compound	space group	system	functional	result
Mg2RhAs	P63/mmc	-	r2SCAN meta-GGA	total magnetic moment per atom 0.00 μ_B/atom
Mg2CaP2	#164	-	r2SCANh	formation energy per atom -1.16 eV/atom
In3O2	#166	-	r2SCAN meta-GGA	formation energy per atom -1.19 eV/atom
Fe3Se	#59	double counting: fixed, bands: r2scan, kelvin: 600	r2SCAN+DMFT at 600 K with a fixed double counting	relative change in ρ at one-tenth of the assumed scattering rate 5 %; DMFT-calculated S²/ρ in the PM phase at 600 K 0.0 μW/(cm K²); κ_el (DMFT, PM phase, T = 600 K) 8.0 W/m·K
Lu2TeS2	Immm	-	r2SCAN+rVV10	total magnetic moment per atom 0.00 μ_B/atom
SnLa2O2S2	#166	-	r2SCAN meta-GGA	formation energy per atom -2.56 eV/atom
BiAl2InSb2	#156	-	r2SCAN+rVV10	shear modulus G 27 GPa; Young's modulus E 68 GPa
TiCdDy6O12	#8	-	r2SCAN meta-GGA	shear modulus G 59 GPa; Young's modulus E 153 GPa
AlZn2AgSe4	#82	(102) surface	r2SCAN+rVV10	E_surf 0.53 J/m2
Al2RuTc4Mo3	#123	(105) surface	DFT (PBEsol)	work function φ 4.81 eV
LiThAgAsP	P3m1	no spin	HSEsol	formation energy per atom -1.00 eV/atom
ScY2TlK2S6	#12	-	B3LYP	calculated bandgap 3.43 eV